- ZrN [P63/mmc, No. 194], (10-10) facet, 5.5 Å slab: r2SCAN meta-GGA (remark: doubtful: it includes the strain energy of another functional's geometry) γ_surf 1.62 J/m^2
- NiAgCu4 [Cm, No. 8], (010) facet, 7.4 Å slab: DFT (PBE) electronic density of states near the Fermi level (within about 0.2 eV) 0.435 states/eV per atom
- SnGeSb2Te5 [Cm], (010) surface, 12.4 Å film: HSEsol computed VBM–CBM gap 0.79 eV
- WMoN2 [P3m1], S substituting for N (site 2 of 4), 1 in 16: DFT (PBE) unit-cell parameter a 2.884 Å, lattice constant c 11.63 Å, mean distance between the dopant and its 6 nearest neighbours 2.321 Å, lattice volume change on a per-atom basis 2.767 %
- ZrSnS4 [P2/m, No. 10]: PBE+D2 (remark: doubtful: it includes the strain energy of another functional's geometry) enthalpy of formation -0.95 eV per atom
- Ga6Te3SeS2, 2D sheet: DFT (PBE) ω_max(Γ) of the simulation cell 289.8 cm^-1
- ordered Hf0.5Ti0.5O2 [I-4m2, No. 119], (100) facet, 3.9 Å slab: DFT (PBEsol) average nearest-neighbor distance 1.891 Å, film thickness measured between the outermost atomic centers 3.200 Å, shortest interatomic distance 1.777 Å
- ordered W0.8Mo0.2S2 [Cm, No. 8], 2D sheet, layer count 1: PBE+D3(BJ) energy of cleavage 0.54 J/m^2
- CrAs, slab model of the (010) surface, around 7 angstroms thick, outermost arsenic swapped out for phosphorus: DFT-LDA magnetic moment per atom 1.19 μB/atom
- CdZnCl4, sheet: HSE06 hybrid DFT VBM depth below vacuum 8.85 eV
- CaPbS2 [R-3m, No. 166], (11-20) facet, 4.1 Å slab: DFT-LDA VBM depth below vacuum 5.22 eV
- CaZn2As2 [P-3m1, No. 164], (11-20) facet, 6.3 Å slab: PET-MAD-S 1.6 (machine-learned potential) γ_surf 0.79 J/m^2